Calculations on a (0 0 1) slab of GaCl2 (No. 52) (14.2 Å thick) with HSE06@PBE yield a calculated band gap of 4.73 eV.